Computed values

## BaAgTeCl in P4/nmm
r2SCAN+rVV10 results
shear modulus of elasticity: 14.1 GPa
Young's modulus of elasticity: 37.6 GPa
Poisson's ratio ν: 0.34
calculated density: 5.93 g/cm³
bulk modulus B: 38.4 GPa
universal anisotropy factor AU: 0.51

## Rb4SnO4 in P-1
r2SCAN results
shear modulus of elasticity: 12.7 GPa
Young's modulus of elasticity: 33.8 GPa
Poisson's ratio ν: 0.33
calculated density: 4.29 g/cm³
bulk modulus B: 33.3 GPa
universal anisotropy factor AU: 0.82